{"formula": "Pm-3m HfRu(110) on R32 Ga7Te10(01-12)", "xc": "r²SCAN+rVV10", "remark": "this method failed a lab check: work of separation", "work of separation per unit area [J/m²]": 2.09}